Computed values

At the r2SCAN level, N on Si's site next to interstitial F in diamond cubic Si in Fd-3m (charge 0, C1 but nearly Cs symmetry, local vibrational mode: the 2nd highest of 3) shows a Δω<sub>harm</sub> (¹⁴N → ¹⁵N at the defect N) of -18.2 1/cm.
At the r2SCAN level, a C atom occupying an O lattice site paired with a B atom occupying a Si lattice site (CO–BSi) in α-quartz SiO<sub>2</sub> (charge +1, C1 symmetry, local vibrational mode: the 2nd highest of 4) (remark: its lab check passed, but had no case like this) shows a change in harmonic wavenumber when the defect's boron-11 atom is replaced by boron-10 of 46.5 1/cm.
According to r2SCAN, a C interstitial defect (C<sub>i</sub>) in m-HfO<sub>2</sub> (charge +4, C1 symmetry, local vibrational mode: the 2nd highest of 4) (remark: its lab check passed, but had no case like this; the structure may be metastable in r2SCAN) has a Δω<sub>harm</sub> (¹²C→¹³C at defect C) of -30.8 1/cm and a change in harmonic vibrational frequency on ¹⁸O labelling of one ¹⁶O lying 1.39 Å from the C of the defect of -5.9 1/cm.